First-principles data

crystal	space group	system	theory	remark	result
ZnHgMg2S4	R3m, rhombohedral	Se_{S} (next to 4 Mg), 25% Se	DFT-HSE06	-	theoretical width of the largest electronic gap close to EF 2.055 eV; theoretical occupied-unoccupied gap 2.055 eV
Al3Ca2	Fdd2, orthorhombic	-	DFT (LDA)	-	electronic density of states near the Fermi level (within about 0.2 eV) 0.515 states/eV per atom
Ge3Si3C8	R3m	-	DFT-PBEsol	-	theoretical width of the largest electronic gap close to EF 0.445 eV; theoretical occupied-unoccupied gap 0.445 eV
Sc4NS	C2/m, monoclinic	C_{S}, 1 in 6	DFT-PBEsol	-	ΔE_sub 2.40 eV
GaIn2Sb3	P21, monoclinic	neutral V_{In} (site 2 of 2), 24-atom cell, from the pure elements	PBEsol+D3	doubtful: it includes the strain energy of another functional's geometry	defect formation energy 2.42 eV
CsPSSe2	Immm, orthorhombic	(110) slab, 11.4 Å film	DFT-HSE06	-	theoretical VBM–CBM gap 2.59 eV
NbZrCN	P3m1, trigonal	neutral V_{Zr}, 36-atom cell	DFT-r2SCAN	-	electronic density of states near the Fermi level (within about 0.4 eV) 0.289 states/eV per atom
Sc2MnNiO6	P21/c	neutral O vacancy (site 2 of 3), 40-atom cell, from the pure elements	DFT-PBEsol	not the ground state	defect formation energy 3.79 eV
RuTa2Si2	C2/m, monoclinic	neutral V_{Ta}, 30-atom cell, from the pure elements	BEEF-vdW	-	defect formation energy 2.67 eV
Mo3VS6Se2	Cm	neutral Mo vacancy (next to 2 S and 4 Se), 24-atom cell	rVV10	doubtful: the cell, or its vacuum, may be too small for this result	electronic density of states near the Fermi level (within about 0.4 eV) 0.471 states/eV per atom
monoclinic ferric arsenate	-	Ti_{Fe}, 1 in 8	r2SCAN+rVV10	not the ground state	total magnetization of the cell 34 Bohr magnetons; largest local spin magnetic moment μ_spin 3.952 Bohr magnetons
Al2Cs2P2S	C2/m, monoclinic	(010) slab, 5.9 Å film	DFT-PBEsol	-	electron affinity χ 2.39 eV
CoNb	Pnma, orthorhombic	(010) slab, 5.9 Å film	mBEEF	doubtful: it includes the strain energy of another functional's geometry	surface energy 2.63 J/m²
Sn2Ag2Ba	I4/mmm, tetragonal	-	PBEsol+D3(BJ)	-	electronic density of states near the Fermi level (within about 0.2 eV) 0.370 states/eV per atom
In2Cu2AgNi	P3m1, trigonal	Au_{Ag}, 1 in 6	DFT-PBEsol	-	ΔE_sub -0.33 eV
Hg2CdS3	Imm2, orthorhombic	-	DFT-HSE06	-	theoretical min. direct gap 0.908 eV
CaB4O7	Pmn21	Cd substituting for B (site 2 of 2), 1 in 16	DFT-PBEsol	-	total magnetization of the cell 1 Bohr magnetons; largest local spin magnetic moment μ_spin 0.207 Bohr magnetons
InSb5Se4Te5	Cm, monoclinic	two-dimensional structure, 1 layer	rVV10	-	orientationally averaged effective hole mass (harmonic average) 0.462 m₀
Al5Ni	I4/mcm, tetragonal	-	DFT (LDA)	-	electronic density of states near the Fermi level (within about 0.4 eV) 0.285 states/eV per atom
Zr2Ti2Cr3N7	R3m	-	DFT-PBEsol	-	electronic density of states near the Fermi level (within about 0.4 eV) 0.428 states/eV per atom; spin polarization ratio near the Fermi energy 11.77 %; largest local spin magnetic moment μ_spin 2.149 Bohr magnetons
W2NbTa	Fm-3m, cubic	(110) slab, 6.8 Å film	DFT-HSE06	-	electronic density of states near the Fermi level (within about 0.2 eV) 0.742 states/eV per atom
Ga4InPt3La2	C222, orthorhombic	Sn_{Ga} (site 1 of 3), 1 in 12	DFT-HSE06	-	ΔE_sub 0.20 eV
iron disilicide	P4/mmm, tetragonal	(101) slab, 11.9 Å film	DFT (LDA)	doubtful: it includes the strain energy of another functional's geometry	surface energy 1.89 J/m²
Pt2PdSe6	P-31m	-	HSE06+D3(BJ)	-	theoretical VBM–CBM gap 0.00 eV
Ru3TiSc2Si3	Cm, monoclinic	-	vdW-DF	-	electronic density of states near the Fermi level (within about 0.4 eV) 0.438 states/eV per atom
Al10Pt4NbTa	Cmmm, orthorhombic	-	DFT-HSE06	-	average volume per atom 15.2 Å3/atom
Hf4SeS	P-6m2	neutral Se-on-S antisite, 24-atom cell	DFT-r2SCAN	-	electronic density of states near the Fermi level (within about 0.4 eV) 0.432 states/eV per atom
Ga2AlLi3O6	Cm, monoclinic	(010) slab, 4.6 Å film	DFT-HSE06	-	valence band maximum below the vacuum level 7.20 eV
Ca2IrCuN	P4/mmm	Sb substituting for Ir, 1 in 6	DFT-PBEsol	-	ΔE_sub 1.55 eV
Sn2Li2Se3	P-1, triclinic	Pb_{Sn}, 1 in 10	PET-MAD-S 1.6 (machine-learned potential)	-	ΔE_sub -0.50 eV
Al5Ni2CoRu2	P4/mmm, tetragonal	-	DFT-r2SCAN	-	E_form -0.68 eV/atom
AlInLi2Se4	I-42m, tetragonal	Ti_{In}, 1 in 4	DFT-PBEsol	-	ΔE_sub -0.41 eV